Relaxed structures from a DFT study of interstitial H near the interface of SiO2 on relaxed Si0.25Ge0.75(001)

They can include metastable forms and reference structures, such as a clean host or a free molecule. Learned potentials proposed many of the starting structures, and made any amorphous part.

A periodic cell (Ge70H5O72Si66, net moment 1 μB), relaxed in r2SCAN:
213
Lattice="11.2212 0 0 0 11.2212 0 0.0683 0.5976 30.4881" pbc="T T T"
O 10.584 5.56 0.099
O 11.145 0.316 0.342
O 3.583 11.126 0.431
Ge 6.693 1.162 0.497
Ge 1.688 7.415 0.477
O 5.378 9.298 0.463
Si 4.809 4.811 0.7
Si 6.689 6.377 0.714
Si 0.979 1.484 0.803
Si 10.095 10.368 0.815
Si 9.641 4.492 0.883
Si 5.89 8.364 1.714
Si 2.771 0.374 1.811
Ge 5.681 2.928 1.913
Ge 2.926 5.804 1.865
Ge 0.115 8.642 1.946
Ge 8.356 0.168 2.032
Ge 11.054 3.032 2.096
Ge 8.316 5.75 2.314
Ge 4.185 1.601 3.317
Ge 1.469 4.396 3.312
Ge 4.311 7.258 3.288
Ge 7.053 9.805 3.33
Ge 1.592 10.022 3.305
Ge 9.868 7.28 3.401
Ge 9.721 1.586 3.505
Ge 7.011 4.191 3.574
Ge 0.051 0.134 4.739
Si 2.835 2.998 4.742
Ge 0.047 5.793 4.739
Si 2.922 8.616 4.742
Ge 5.596 11.302 4.687
Ge 5.585 5.739 4.805
Si 8.491 8.597 4.836
Si 8.434 2.93 4.962
Ge 1.47 1.571 6.129
Si 9.907 4.346 6.123
Ge 1.473 7.222 6.118
Ge 6.999 1.489 6.188
Si 4.164 4.363 6.162
Ge 7.101 7.132 6.18
Si 4.251 9.954 6.153
Si 9.859 9.991 6.162
Ge 5.555 2.946 7.535
Ge 0.05 2.971 7.534
Ge 0.038 8.62 7.546
Ge 5.656 8.575 7.549
Ge 2.867 11.356 7.548
Ge 2.816 5.774 7.562
Ge 8.464 11.35 7.581
Ge 8.632 5.586 7.762
H 9.578 4.576 8.691
Ge 4.185 1.582 9.019
Ge 9.828 1.608 8.978
Ge 6.942 4.309 9.02
Ge 1.412 4.377 8.997
Ge 4.199 7.218 8.976
Ge 9.856 7.282 9.039
Ge 1.445 9.991 9.006
Ge 7.037 9.976 9.003
Si 2.821 3.012 10.395
Si 8.438 2.988 10.379
Ge 5.559 5.776 10.393
Ge 11.213 5.778 10.415
Si 2.842 8.603 10.4
Si 8.415 8.628 10.407
Ge 5.627 11.396 10.415
Ge 11.226 11.4 10.408
Ge 1.45 1.622 11.796
Ge 7.089 1.602 11.802
Si 9.803 4.348 11.768
Si 4.19 4.37 11.782
Ge 1.461 7.161 11.777
Ge 7.021 7.188 11.766
Si 4.231 9.974 11.761
Si 9.802 9.982 11.751
Ge 8.413 5.732 13.147
Ge 11.179 8.554 13.09
Ge 11.227 3.022 13.211
Ge 5.65 3.058 13.162
Ge 2.822 5.721 13.228
Ge 5.581 8.579 13.189
Ge 2.896 11.398 13.154
Ge 8.478 11.371 13.203
Ge 1.382 9.97 14.423
Ge 4.33 1.617 14.583
Ge 9.836 1.615 14.64
Ge 9.826 7.1 14.552
Ge 4.14 7.195 14.645
Ge 7.077 9.922 14.587
Ge 1.433 4.348 14.735
Ge 6.988 4.47 14.685
Si 8.503 8.533 15.938
Si 2.658 8.605 15.918
Si 8.42 3.032 15.989
Ge 0.077 11.359 15.96
Ge 5.749 11.374 16
Si 2.873 2.88 16.053
Ge 11.229 5.828 16.137
Ge 5.562 5.928 16.153
Ge 3.765 10.377 17.036
Si 2.036 0.866 17.133
Si 10.306 9.518 17.112
Si 7.213 1.556 17.339
Si 0.832 7.843 17.257
Si 4.263 4.304 17.39
Si 7.058 7.394 17.437
Ge 9.895 4.218 17.493
H 10.918 3.175 17.97
O 8.422 0.906 18.28
O 7.734 6.285 18.408
Si 5.551 2.673 18.546
O 3.302 5.086 18.516
O 6.488 8.561 18.463
H 3.966 10.018 18.504
O 9.888 9.939 18.654
O 1.861 0.808 18.795
O 1.029 7.716 18.907
O 4.368 1.617 18.986
Si 8.884 5.514 19.238
Si 9.009 11.089 19.377
Si 2.93 1.593 19.728
O 0.895 5.231 19.665
Si 2.383 4.63 19.774
O 9.948 6.625 19.779
O 2.275 3.048 19.862
O 6.239 3.18 19.924
Si 0.33 6.719 19.975
Si 6.654 9.17 19.958
O 7.705 10.391 20.047
O 9.973 0.625 20.461
O 8.164 4.841 20.535
O 5.211 9.701 20.503
Si 6.716 4.273 20.995
O 5.585 5.429 21.039
O 7.15 8.014 21
O 3.191 0.999 21.192
O 2.985 5.123 21.179
O 3.968 7.513 21.264
O 0.675 7.177 21.481
Si 4.228 5.981 21.708
Si 4.419 8.992 21.737
Si 10.559 11.469 21.935
O 3.125 9.826 22.205
O 10.05 9.953 22.151
O 0.948 11.454 22.186
O 6.851 3.507 22.398
Si 2.557 11.342 22.38
Si 6.938 7.99 22.61
O 5.535 8.774 22.922
O 9.904 1.243 23.022
Si 0.513 6.916 23.063
O 6.908 6.471 23.152
O 4.238 5.84 23.319
O 11.03 5.496 23.373
O 8.147 8.681 23.383
Si 9.667 9.152 23.489
O 10.758 8.008 23.723
O 3.097 0.643 23.815
O 1.94 7.007 23.799
Si 6.572 3.057 23.917
O 5.187 2.247 24.061
Si 9.329 1.961 24.347
O 9.846 3.468 24.341
O 7.716 2.005 24.354
Si 3.215 6.309 24.488
Si 10.144 5.004 24.635
Si 7.185 5.929 24.659
O 6.583 4.425 24.808
O 8.787 5.858 24.838
O 9.679 10.097 24.762
Si 4.082 1.386 24.869
O 2.795 5.01 25.336
O 3.933 7.389 25.447
O 9.821 1.236 25.711
O 3.181 2.435 25.695
O 6.532 6.998 25.701
O 4.773 11.59 25.942
O 10.991 5.143 25.998
Si 10.236 10.922 25.992
O 0.63 10.791 26.106
Si 3.22 3.879 26.398
Si 5.197 7.598 26.436
O 5.233 9.165 26.861
O 4.663 4.194 27.047
Si 4.522 10.59 27.208
O 9.592 10.296 27.341
O 2.915 10.441 27.366
Si 1.434 11.036 27.496
O 2.196 3.857 27.623
Si 10.743 5.084 27.585
O 1.336 1.387 27.812
O 5.016 6.715 27.783
O 9.238 5.592 27.931
O 10.95 3.565 28.154
Si 5.246 5.162 28.198
O 6.81 4.761 28.317
O 0.593 6.102 28.265
Si 1.188 2.877 28.39
O 5.054 11.168 28.647
Si 10.308 9.754 28.686
O 0.647 10.231 28.663
O 10.35 8.157 28.869
Si 8.079 5.437 29.046
Si 0.19 7.082 29.496
O 4.526 4.957 29.633
H 7.462 2.301 29.744
O 7.542 6.837 29.717
O 9.498 10.393 29.924
O 1.577 2.848 29.951
O 8.674 4.481 30.233
Si 5.11 11.339 30.283
H 2.761 9.038 30.443

A periodic cell (Ge70H5O72Si66, net moment 1 μB), relaxed in r2SCAN:
213
Lattice="11.2212 0 0 0 11.2212 0 0.0683 0.5976 30.4881" pbc="T T T"
O 10.596 5.562 0.103
O 11.153 0.328 0.349
O 3.588 11.137 0.437
Ge 6.692 1.183 0.495
Ge 1.687 7.431 0.476
O 5.386 9.312 0.463
Si 4.809 4.829 0.708
Si 6.694 6.392 0.72
Si 0.985 1.497 0.812
Si 10.098 10.384 0.822
Si 9.647 4.502 0.891
Si 5.896 8.381 1.717
Si 2.779 0.389 1.818
Ge 5.689 2.947 1.919
Ge 2.921 5.824 1.866
Ge 8.357 0.195 2.029
Ge 0.117 8.655 1.95
Ge 11.059 3.043 2.106
Ge 8.325 5.766 2.32
Ge 4.197 1.615 3.323
Ge 1.467 4.415 3.322
Ge 4.312 7.273 3.281
Ge 7.061 9.831 3.324
Ge 1.598 10.033 3.306
Ge 9.877 7.293 3.415
Ge 9.721 1.602 3.516
Ge 7.025 4.204 3.58
Ge 0.05 0.138 4.736
Ge 5.605 0.096 4.694
Si 2.846 3.018 4.741
Si 2.929 8.633 4.741
Ge 0.044 5.799 4.764
Ge 5.583 5.756 4.787
Si 8.492 8.63 4.83
Si 8.444 2.949 4.981
Ge 1.459 1.595 6.107
Ge 1.49 7.228 6.116
Ge 7.076 7.179 6.143
Ge 7.021 1.497 6.204
Si 4.184 4.375 6.166
Si 9.861 4.401 6.177
Si 4.243 9.983 6.157
Si 9.877 9.997 6.181
Ge 2.85 0.159 7.546
Ge 0.066 3.021 7.504
Ge 5.583 2.962 7.543
Ge 5.655 8.613 7.541
Ge 8.506 0.158 7.61
Ge 2.844 5.793 7.562
Ge 8.462 5.767 7.579
Ge 0.036 8.586 7.552
Ge 4.208 1.579 9.012
Ge 7.022 4.346 8.974
Ge 1.453 4.373 8.985
Ge 4.244 7.213 8.979
Ge 9.835 7.198 9.005
Ge 1.471 9.944 8.99
Ge 7.078 9.972 9.006
Ge 9.982 1.71 9.123
H 10.91 2.668 10.178
Si 2.835 2.987 10.394
Si 8.4 3.002 10.408
Ge 11.209 5.729 10.396
Ge 5.602 5.756 10.383
Si 2.865 8.575 10.396
Si 8.431 8.579 10.397
Ge 0.06 11.3 10.447
Ge 5.632 11.369 10.406
Ge 1.473 1.586 11.804
Ge 7.06 1.589 11.803
Si 9.801 4.326 11.777
Si 4.204 4.359 11.767
Ge 1.447 7.144 11.755
Ge 7.029 7.175 11.777
Si 9.797 9.934 11.759
Si 4.239 9.956 11.765
Ge 11.184 8.529 13.101
Ge 11.233 2.995 13.205
Ge 5.646 3.055 13.173
Ge 2.821 5.708 13.206
Ge 8.427 5.729 13.154
Ge 5.588 8.566 13.193
Ge 2.923 11.384 13.167
Ge 8.483 11.363 13.189
Ge 1.397 9.953 14.421
Ge 4.345 1.603 14.599
Ge 9.842 1.597 14.639
Ge 9.832 7.085 14.57
Ge 4.137 7.18 14.636
Ge 7.084 9.917 14.584
Ge 1.44 4.33 14.724
Ge 6.999 4.464 14.687
Si 8.509 8.529 15.941
Si 2.665 8.589 15.921
Si 8.427 3.019 15.987
Ge 0.085 11.34 15.955
Ge 5.762 11.361 16.011
Si 2.879 2.869 16.053
Ge 11.241 5.809 16.14
Ge 5.562 5.918 16.148
Ge 3.771 10.363 17.037
Si 2.04 0.854 17.131
Si 10.313 9.508 17.117
Si 7.22 1.55 17.345
Si 0.838 7.829 17.26
Si 4.264 4.297 17.39
Si 7.057 7.388 17.434
Ge 9.902 4.203 17.494
H 10.918 3.157 17.978
O 8.433 0.906 18.285
O 7.738 6.275 18.398
Si 5.553 2.667 18.547
O 3.302 5.082 18.513
O 6.49 8.55 18.466
H 3.969 10.008 18.508
O 9.9 9.938 18.658
O 1.863 0.801 18.793
O 1.034 7.705 18.91
O 4.37 1.607 18.98
Si 8.886 5.505 19.232
Si 9.017 11.086 19.38
Si 2.934 1.585 19.725
O 0.896 5.221 19.668
Si 2.386 4.625 19.772
O 9.95 6.616 19.774
O 2.282 3.042 19.858
O 6.23 3.176 19.931
Si 0.33 6.709 19.977
Si 6.658 9.165 19.959
O 7.711 10.385 20.043
O 9.977 0.622 20.465
O 8.163 4.833 20.528
O 5.216 9.698 20.504
Si 6.715 4.272 20.995
O 5.589 5.433 21.039
O 7.155 8.012 21.004
O 3.195 0.995 21.19
O 2.99 5.12 21.176
O 3.968 7.513 21.266
O 0.672 7.168 21.483
Si 4.23 5.981 21.707
Si 4.422 8.991 21.739
Si 10.563 11.469 21.94
O 3.13 9.827 22.209
O 10.054 9.953 22.158
O 0.952 11.454 22.188
O 6.851 3.511 22.4
Si 2.561 11.343 22.381
Si 6.942 7.989 22.614
O 5.538 8.772 22.924
O 9.909 1.244 23.026
Si 0.514 6.912 23.066
O 6.912 6.472 23.157
O 4.239 5.839 23.319
O 11.032 5.492 23.38
O 8.149 8.683 23.387
Si 9.67 9.15 23.495
O 10.759 8.005 23.724
O 3.099 0.648 23.816
O 1.942 7.004 23.8
Si 6.573 3.06 23.92
O 5.187 2.251 24.065
Si 9.329 1.962 24.35
O 9.845 3.469 24.348
O 7.716 2.005 24.352
Si 3.22 6.31 24.489
Si 10.146 5.004 24.642
Si 7.187 5.93 24.665
O 6.586 4.427 24.812
O 8.789 5.86 24.845
O 9.687 10.092 24.77
Si 4.084 1.389 24.872
O 2.804 5.013 25.342
O 3.937 7.394 25.444
O 9.818 1.236 25.714
O 3.184 2.437 25.702
O 6.534 7.001 25.706
O 4.773 11.591 25.943
O 10.992 5.142 26.005
Si 10.238 10.924 25.998
O 0.631 10.8 26.114
Si 3.224 3.881 26.404
Si 5.198 7.601 26.438
O 5.231 9.168 26.867
O 4.667 4.193 27.06
Si 4.523 10.595 27.213
O 9.593 10.301 27.348
O 2.917 10.448 27.375
Si 1.435 11.043 27.505
O 2.197 3.863 27.626
Si 10.745 5.091 27.592
O 1.337 1.393 27.825
O 5.015 6.718 27.784
O 9.241 5.599 27.939
O 10.953 3.575 28.167
Si 5.248 5.167 28.206
O 6.813 4.769 28.325
O 0.594 6.115 28.265
Si 1.191 2.885 28.399
O 5.056 11.178 28.649
Si 10.308 9.762 28.695
O 0.647 10.235 28.67
O 10.345 8.164 28.88
Si 8.082 5.446 29.054
Si 0.192 7.091 29.5
O 4.53 4.968 29.642
H 7.453 2.324 29.74
O 7.545 6.847 29.724
O 9.501 10.408 29.931
O 1.584 2.861 29.959
O 8.677 4.493 30.243
Si 5.114 11.352 30.285
H 2.76 9.05 30.435

A periodic cell (Ge70H5O72Si66, net moment 1 μB), relaxed in r2SCAN:
213
Lattice="11.2212 0 0 0 11.2212 0 0.0683 0.5976 30.4881" pbc="T T T"
O 10.57 5.561 0.103
O 11.142 0.31 0.35
O 3.574 11.12 0.436
Ge 6.676 1.174 0.49
Ge 1.669 7.42 0.476
O 5.374 9.296 0.452
Si 4.792 4.817 0.708
Si 6.679 6.377 0.718
Si 0.972 1.482 0.809
Si 10.083 10.368 0.822
Si 9.633 4.487 0.887
Si 5.882 8.368 1.71
Si 2.763 0.372 1.815
Ge 5.673 2.934 1.919
Ge 2.901 5.812 1.863
Ge 8.344 0.189 2.021
Ge 0.098 8.636 1.955
Ge 11.047 3.03 2.104
Ge 8.306 5.742 2.318
Ge 4.18 1.599 3.317
Ge 1.45 4.404 3.325
Ge 4.295 7.26 3.275
Ge 7.048 9.822 3.309
Ge 1.58 10.019 3.308
Ge 9.861 7.26 3.415
Ge 9.709 1.59 3.516
Ge 7.009 4.188 3.587
Ge 0.04 0.131 4.742
Si 2.83 3.002 4.734
Si 2.912 8.616 4.739
Ge 5.587 11.301 4.683
Ge 5.564 5.746 4.785
Ge 0.021 5.771 4.783
Si 8.477 8.612 4.804
Si 8.435 2.936 4.988
Ge 1.448 1.596 6.115
Ge 1.467 7.216 6.119
Ge 7.06 7.181 6.123
Ge 6.993 1.482 6.186
Si 4.16 4.364 6.159
Si 9.848 4.369 6.222
Si 4.227 9.969 6.15
Si 9.857 9.966 6.161
Ge 2.84 0.151 7.534
Ge 5.554 2.942 7.533
Ge 5.629 8.589 7.53
Ge 0.034 2.952 7.566
Ge 2.806 5.763 7.564
Ge 8.425 5.771 7.57
Ge 0.021 8.579 7.562
Ge 8.452 11.316 7.567
Ge 9.878 1.494 8.973
Ge 4.192 1.567 9.009
Ge 1.424 4.349 9.012
Ge 6.965 4.363 8.953
Ge 4.213 7.198 8.966
Ge 9.822 7.177 9.01
Ge 7.047 9.938 8.997
Ge 1.46 9.957 8.991
H 9.445 4.025 9.254
Si 8.623 3.114 10.253
Si 2.844 2.994 10.4
Ge 11.226 5.746 10.431
Ge 5.577 5.767 10.387
Si 2.876 8.599 10.385
Si 8.437 8.583 10.393
Ge 0.046 11.338 10.424
Ge 5.658 11.393 10.395
Ge 7.124 1.645 11.741
Si 9.813 9.95 11.747
Ge 1.464 1.61 11.8
Si 4.202 4.371 11.777
Ge 1.473 7.176 11.753
Ge 7.033 7.176 11.768
Si 4.257 9.976 11.753
Si 9.858 4.353 11.853
Ge 5.681 3.072 13.143
Ge 11.194 8.544 13.094
Ge 2.917 11.392 13.149
Ge 2.828 5.728 13.211
Ge 8.425 5.739 13.172
Ge 5.599 8.578 13.185
Ge 8.503 11.392 13.161
Ge 0.046 3.007 13.254
Ge 1.401 9.966 14.42
Ge 4.364 1.611 14.564
Ge 9.852 1.602 14.647
Ge 9.848 7.101 14.568
Ge 4.151 7.196 14.637
Ge 7.099 9.938 14.561
Ge 1.468 4.353 14.748
Ge 7.002 4.469 14.695
Si 2.674 8.603 15.918
Si 8.522 8.552 15.931
Si 2.916 2.883 16.046
Si 8.437 3.027 15.992
Ge 0.097 11.351 15.961
Ge 5.774 11.374 15.989
Ge 11.25 5.822 16.149
Ge 5.573 5.933 16.151
Ge 3.787 10.379 17.023
Si 2.06 0.87 17.12
Si 10.324 9.518 17.119
Si 7.226 1.554 17.34
Si 0.848 7.842 17.264
Si 4.286 4.308 17.397
Si 7.071 7.406 17.427
Ge 9.909 4.214 17.5
H 10.926 3.169 17.983
O 8.433 0.9 18.279
O 7.756 6.294 18.39
O 3.309 5.082 18.516
O 6.498 8.564 18.46
H 3.995 10.031 18.494
Si 5.571 2.677 18.552
O 9.903 9.939 18.661
O 1.88 0.812 18.781
O 1.047 7.719 18.913
O 4.381 1.627 18.991
Si 8.894 5.523 19.236
Si 9.018 11.088 19.38
Si 2.94 1.596 19.725
O 0.901 5.234 19.663
Si 2.388 4.63 19.773
O 9.959 6.633 19.774
O 2.277 3.047 19.861
O 6.269 3.174 19.928
Si 0.34 6.723 19.977
Si 6.661 9.169 19.957
O 7.714 10.388 20.049
O 9.979 0.627 20.463
O 8.168 4.861 20.535
O 5.216 9.699 20.499
Si 6.728 4.277 20.998
O 5.585 5.422 21.038
O 7.152 8.01 20.999
O 3.197 0.997 21.187
O 2.988 5.124 21.179
O 3.976 7.511 21.267
O 0.679 7.177 21.485
Si 4.232 5.979 21.71
Si 4.424 8.992 21.736
Si 10.565 11.472 21.938
O 3.13 9.827 22.202
O 10.053 9.957 22.155
O 0.954 11.455 22.185
O 6.864 3.515 22.403
Si 2.562 11.343 22.377
Si 6.941 7.988 22.609
O 5.541 8.778 22.921
O 9.911 1.247 23.023
Si 0.517 6.92 23.068
O 6.904 6.472 23.155
O 4.238 5.835 23.321
O 11.032 5.501 23.378
O 8.154 8.674 23.379
Si 9.67 9.154 23.491
O 10.766 8.016 23.727
O 3.102 0.646 23.811
O 1.945 7.009 23.801
Si 6.576 3.06 23.92
O 5.19 2.25 24.061
Si 9.331 1.965 24.347
O 9.843 3.474 24.338
O 7.718 2.004 24.355
Si 3.217 6.307 24.491
Si 10.144 5.008 24.637
Si 7.185 5.931 24.662
O 6.586 4.427 24.813
O 8.787 5.865 24.837
O 9.671 10.1 24.765
Si 4.085 1.389 24.868
O 2.792 5.01 25.339
O 3.936 7.387 25.448
O 9.825 1.24 25.711
O 3.182 2.436 25.694
O 6.534 7 25.705
O 4.771 11.589 25.94
O 10.986 5.141 26.003
Si 10.233 10.924 25.994
O 0.625 10.788 26.106
Si 3.215 3.878 26.401
Si 5.198 7.598 26.44
O 5.23 9.165 26.864
O 4.656 4.196 27.054
Si 4.518 10.591 27.208
O 9.587 10.303 27.344
O 2.911 10.439 27.364
Si 1.429 11.032 27.497
O 2.188 3.852 27.623
Si 10.735 5.08 27.59
O 1.33 1.383 27.815
O 5.016 6.716 27.787
O 9.23 5.587 27.934
O 10.943 3.561 28.156
Si 5.24 5.162 28.205
O 6.802 4.756 28.323
O 0.583 6.099 28.271
Si 1.181 2.873 28.393
O 5.045 11.174 28.646
Si 10.301 9.754 28.688
O 0.641 10.226 28.664
O 10.337 8.156 28.865
Si 8.072 5.431 29.051
Si 0.176 7.082 29.498
O 4.518 4.96 29.639
H 7.429 2.316 29.731
O 7.535 6.83 29.724
O 9.492 10.393 29.927
O 1.568 2.845 29.954
O 8.669 4.474 30.236
Si 5.101 11.34 30.283
H 2.742 9.041 30.435

A periodic cell (Ge70H5O72Si66, charge -1), relaxed in r2SCAN:
213
Lattice="11.2212 0 0 0 11.2212 0 0.0683 0.5976 30.4881" pbc="T T T"
O 10.543 5.567 0.081
O 11.128 0.32 0.33
O 5.356 9.31 0.441
O 3.551 11.132 0.424
Ge 6.653 1.198 0.485
Ge 1.653 7.432 0.477
Si 4.779 4.833 0.709
Si 6.662 6.395 0.713
Si 0.955 1.491 0.803
Si 10.07 10.383 0.819
Si 9.607 4.498 0.876
Si 5.864 8.386 1.706
Si 2.746 0.384 1.811
Ge 5.65 2.952 1.92
Ge 2.885 5.823 1.862
Ge 8.328 0.211 2.008
Ge 0.084 8.657 1.954
Ge 11.016 3.041 2.079
Ge 8.293 5.762 2.309
Ge 4.151 1.619 3.313
Ge 1.404 4.417 3.302
Ge 4.277 7.28 3.267
Ge 7.027 9.852 3.297
Ge 1.565 10.04 3.311
Ge 9.838 7.29 3.41
Ge 9.691 1.607 3.512
Ge 6.992 4.208 3.58
Ge 0.018 0.15 4.745
Ge 5.564 0.103 4.675
Si 2.778 3.021 4.707
Si 2.898 8.634 4.739
Ge 5.545 5.765 4.772
Ge 11.222 5.797 4.77
Si 8.462 8.655 4.792
Si 8.418 2.952 4.981
Ge 1.425 1.608 6.127
Si 4.113 4.376 6.109
Ge 1.45 7.234 6.114
Ge 7.048 7.212 6.099
Si 4.215 9.989 6.15
Ge 6.973 1.502 6.178
Si 9.834 4.392 6.202
Si 9.841 9.992 6.17
Ge 5.481 2.964 7.45
Ge 2.833 0.159 7.544
Ge 2.807 5.785 7.548
Ge 8.428 5.82 7.517
Ge 5.625 8.614 7.528
Ge 0.017 3 7.562
Ge 11.234 8.598 7.559
Ge 8.452 11.366 7.575
Ge 6.809 4.5 8.766
Ge 9.909 1.521 8.986
Ge 4.204 1.58 9.002
Ge 1.442 4.364 9
Ge 4.186 7.24 8.957
Ge 9.818 7.183 8.998
Ge 1.461 9.956 9.01
Ge 7.059 9.956 8.995
H 7.808 3.596 9.778
Ge 5.542 5.806 10.343
Si 2.848 2.991 10.397
Ge 11.222 5.736 10.405
Si 2.864 8.597 10.384
Si 8.443 8.587 10.393
Ge 0.043 11.355 10.419
Ge 5.656 11.389 10.399
Si 8.827 2.663 10.709
Ge 7.037 7.159 11.746
Si 9.816 9.96 11.749
Ge 1.467 1.605 11.8
Si 4.223 4.364 11.756
Ge 1.473 7.148 11.758
Si 4.268 9.956 11.754
Ge 7.115 1.524 11.864
Si 9.933 4.308 11.863
Ge 5.682 3.056 13.147
Ge 8.448 5.71 13.131
Ge 11.198 8.535 13.085
Ge 2.933 11.385 13.141
Ge 2.842 5.699 13.211
Ge 5.614 8.554 13.186
Ge 8.502 11.312 13.241
Ge 0.098 3.009 13.281
Ge 1.413 9.957 14.414
Ge 4.374 1.598 14.572
Ge 9.87 1.592 14.641
Ge 9.867 7.066 14.554
Ge 4.159 7.175 14.63
Ge 7.116 9.859 14.624
Ge 7.026 4.455 14.68
Ge 1.517 4.32 14.792
Si 2.687 8.591 15.912
Si 8.45 3.013 15.988
Si 8.548 8.476 15.965
Ge 0.112 11.344 15.965
Ge 5.782 11.346 15.995
Si 2.961 2.858 16.082
Ge 0.061 5.81 16.148
Ge 5.593 5.912 16.141
Ge 3.794 10.363 17.032
Si 2.078 0.852 17.137
Si 10.342 9.502 17.117
Si 7.231 1.542 17.332
Si 0.862 7.835 17.257
Si 4.323 4.294 17.412
Si 7.086 7.359 17.447
Ge 9.919 4.208 17.492
H 10.929 3.164 17.995
O 8.438 0.891 18.282
O 3.326 5.078 18.514
O 7.713 6.244 18.451
O 6.513 8.537 18.467
H 3.994 10 18.501
Si 5.596 2.669 18.568
O 9.92 9.931 18.661
O 1.898 0.797 18.803
O 1.061 7.71 18.913
O 4.407 1.622 19.025
Si 8.902 5.495 19.245
Si 9.029 11.077 19.372
Si 2.957 1.593 19.734
O 0.912 5.226 19.67
Si 2.402 4.627 19.765
O 9.963 6.623 19.765
O 2.292 3.045 19.866
O 6.314 3.142 19.948
Si 0.344 6.716 19.967
Si 6.676 9.155 19.955
O 7.731 10.371 20.05
O 9.986 0.619 20.462
O 5.234 9.694 20.503
O 8.206 4.836 20.569
Si 6.756 4.259 21.007
O 5.605 5.399 21.04
O 7.161 8.002 21.011
O 3.197 1.003 21.206
O 3.001 5.124 21.173
O 4.005 7.503 21.274
O 0.672 7.177 21.479
Si 4.252 5.965 21.706
Si 4.44 8.99 21.737
Si 10.566 11.466 21.936
O 3.141 9.821 22.199
O 10.046 9.954 22.158
O 0.954 11.439 22.195
O 6.876 3.511 22.423
Si 2.565 11.334 22.38
Si 6.946 7.984 22.618
O 5.553 8.786 22.93
O 9.911 1.246 23.019
Si 0.518 6.921 23.06
O 6.891 6.469 23.167
O 4.245 5.818 23.319
O 11.025 5.508 23.378
O 8.164 8.653 23.393
Si 9.675 9.151 23.497
O 10.783 8.025 23.734
O 3.102 0.632 23.819
O 1.951 7.002 23.784
Si 6.578 3.056 23.934
O 5.191 2.247 24.068
Si 9.333 1.965 24.343
O 9.837 3.477 24.328
O 7.72 1.998 24.37
Si 3.221 6.302 24.479
Si 10.138 5.01 24.635
Si 7.178 5.929 24.673
O 6.585 4.422 24.83
O 8.781 5.866 24.839
O 9.665 10.104 24.765
Si 4.081 1.386 24.87
O 2.788 5.013 25.334
O 3.936 7.391 25.43
O 9.837 1.247 25.706
O 3.174 2.437 25.688
O 6.529 6.998 25.718
O 4.77 11.592 25.944
O 10.978 5.138 26.002
Si 10.233 10.928 25.992
O 0.624 10.782 26.101
Si 3.204 3.878 26.397
Si 5.185 7.6 26.438
O 5.219 9.167 26.862
O 4.642 4.193 27.056
Si 4.512 10.595 27.212
O 9.581 10.317 27.342
O 2.904 10.445 27.362
Si 1.422 11.037 27.496
O 2.168 3.856 27.61
Si 10.722 5.088 27.59
O 1.313 1.39 27.799
O 4.981 6.718 27.779
O 9.216 5.597 27.925
O 10.928 3.568 28.156
Si 5.222 5.167 28.204
O 6.788 4.778 28.3
O 0.572 6.108 28.263
Si 1.165 2.877 28.389
O 5.037 11.184 28.643
Si 10.292 9.763 28.688
O 0.633 10.235 28.661
O 10.328 8.164 28.847
Si 8.053 5.452 29.041
Si 0.165 7.093 29.494
O 4.507 4.964 29.638
H 7.383 2.34 29.712
O 7.513 6.851 29.709
O 1.563 2.847 29.944
O 9.481 10.398 29.923
O 8.638 4.49 30.223
Si 5.085 11.358 30.284
H 2.721 9.046 30.415
